With DFT-PBEsol, we obtain for CdMgAl3GaO8 in R3m, #160 a density ρ of 4.809 g/cm3, a mean nearest-neighbour (NN) spacing of 1.946 Å, a cell length a of 5.844 Å, a c-axis lattice parameter of 14.55 Å, an average distance between Ga and its 6 nearest neighbours of 2.001 Å and an average distance between Al and its 6 nearest neighbours of 1.934 Å. With DFT-PBEsol, we obtain for Co2AgPd in P2/m, #10 a density ρ of 10.44 g/cm3, a mean nearest-neighbour (NN) spacing of 2.647 Å, an average distance between Ag and its 12 nearest neighbours of 2.653 Å and an average distance between Pd and its 12 nearest neighbours of 2.653 Å. With DFT-PBEsol, we obtain for La2SOTe in I-4m2, #119 a density ρ of 5.889 g/cm3, a mean nearest-neighbour (NN) spacing of 2.799 Å, an average distance between O and its 4 nearest neighbours of 2.584 Å and an average distance between S and its 4 nearest neighbours of 2.584 Å. Calculations on Hf3ZrO8 in I-42m with DFT-PBE yield a density ρ of 9.133 g/cm3, a mean nearest-neighbour (NN) spacing of 2.071 Å, a cell length a of 5.103 Å, a c-axis lattice parameter of 10.54 Å, an average distance between Hf and its 4 nearest neighbours of 2.070 Å and an average distance between Zr and its 4 nearest neighbours of 2.075 Å. Calculations on ordered CdTe0.25Se0.75 in Pm-3m, #221 with DFT-PBEsol yield a density ρ of 7.157 g/cm3, a mean nearest-neighbour (NN) spacing of 2.869 Å, a cell length a of 5.738 Å, an average distance between Te and its 6 nearest neighbours of 2.869 Å and an average distance between Se and its 6 nearest neighbours of 2.869 Å. With DFT-PBE, we obtain for Cu2NiO4 in Imma, #74 a density ρ of 5.828 g/cm3, a mean nearest-neighbour (NN) spacing of 1.930 Å, a cell length a of 5.661 Å, a cell length b of 5.725 Å, a c-axis lattice parameter of 8.784 Å and an average distance between Ni and its 4 nearest neighbours of 1.919 Å. With DFT-PBE, we obtain for alpha-AlF3 a density ρ of 2.960 g/cm3, a mean nearest-neighbour (NN) spacing of 1.827 Å, a cell length a of 5.082 Å, a c-axis lattice parameter of 12.64 Å and an average distance between Al and its 6 nearest neighbours of 1.827 Å. As measured, it has a density of 3.197 g/cm³ (293 K) and a = 4.92, c = 12.48 Å (D0_14). Calculations on Sn4Se2TeS in C2/m, #12 with DFT-PBEsol yield a density ρ of 6.161 g/cm3, a mean nearest-neighbour (NN) spacing of 2.951 Å, a cell length a of 14.09 Å, a cell length b of 4.232 Å, a c-axis lattice parameter of 7.264 Å and a β (conventional cell) of 99.47 deg. With DFT-PBEsol, we obtain for CdSiO3 in C2/m a density ρ of 6.317 g/cm3, a mean nearest-neighbour (NN) spacing of 1.852 Å, a cell length a of 11.61 Å, a cell length b of 2.850 Å, a c-axis lattice parameter of 6.015 Å and a β (conventional cell) of 95.37 deg. Measurements on CdSiO3 (orthorhombic) find a density of 4.93 g/cm³ (298 K). With DFT-PBE, we obtain for In2AlGaS2Te2 in C2 a density ρ of 4.471 g/cm3, a mean nearest-neighbour (NN) spacing of 2.605 Å, a cell length a of 10.80 Å, a cell length b of 8.519 Å, a c-axis lattice parameter of 6.498 Å and a β (conventional cell) of 126.7 deg. With DFT-PBE, we obtain for ordered Si0.5Ge0.5O2 in C222_1, #20 a density ρ of 2.979 g/cm3, a mean nearest-neighbour (NN) spacing of 1.655 Å, a cell length a of 7.180 Å, a cell length b of 7.189 Å, a c-axis lattice parameter of 7.114 Å and an average distance between Si and its 4 nearest neighbours of 1.636 Å. With DFT-PBE, we obtain for YScAl3N5 in Imm2, #44 a density ρ of 4.476 g/cm3, a mean nearest-neighbour (NN) spacing of 2.094 Å, a cell length a of 3.051 Å, a cell length b of 4.511 Å, a c-axis lattice parameter of 15.35 Å and an average distance between Sc and its 6 nearest neighbours of 2.206 Å. With DFT-PBEsol, we obtain for Al3GaPSb3 in Amm2 a density ρ of 4.227 g/cm3, a mean nearest-neighbour (NN) spacing of 2.526 Å, a cell length a of 4.237 Å, a cell length b of 8.476 Å, a c-axis lattice parameter of 11.97 Å and an average distance between Ga and its 4 nearest neighbours of 2.590 Å. With DFT-PBE, we obtain for Ta2VB6 in R-3m, #166 a density ρ of 9.970 g/cm3, a mean nearest-neighbour (NN) spacing of 1.964 Å, a cell length a of 5.311 Å, a c-axis lattice parameter of 9.772 Å, an average distance between V and its 12 nearest neighbours of 2.401 Å and an average distance between Ta and its 12 nearest neighbours of 2.408 Å. With DFT (r2SCAN), we obtain for La2LuScO6 in R3, #146 a density ρ of 6.074 g/cm3, a mean nearest-neighbour (NN) spacing of 2.203 Å, a cell length a of 5.779 Å, a c-axis lattice parameter of 16.84 Å and an average distance between La and its 6 nearest neighbours of 2.451 Å. Calculations on TiVP4O14 in P1 with DFT-PBE yield a density ρ of 2.776 g/cm3, a mean nearest-neighbour (NN) spacing of 1.576 Å, a cell length a of 4.890 Å, a cell length b of 6.957 Å, a c-axis lattice parameter of 8.130 Å and an average distance between V and its 6 nearest neighbours of 1.933 Å.